First-principles data

1. In$_{2}$C (P6$_{3}$/mmc): TM E$_{f}$ 0.73 eV per atom
2. chalcopyrite BeSiAs$_{2}$: r2SCAN+D3(BJ) (remark: doubtful: it includes the strain energy of another functional's geometry) E$_{f}$ -0.29 eV per atom